As3B2Sb [P-6m2, no. 187], +2% equibiaxial strain in (0001); LDA; average DOS within approximately ±0.4 eV of the Fermi level: 0.146 states/eV per atom; strain-induced change in total energy: 14.52 meV/atom; average in-plane stress (tensile positive): 5.425 GPa